crystal & symmetry & system & method & remark & lowest zone-centre optic mode frequency (negative when imaginary) [1/cm] \\
\hline
Ag2 Sn1 Zn1 & Cmmm & - & HSE06 & doubtful: it relaxed to a cell whose proportions differ from the given one's by over 8% & 30.63 \\
Be2CuInTe4 & I-42m & on the lattice of Be2CuGaTe4 & PBEsol & - & 61.89 \\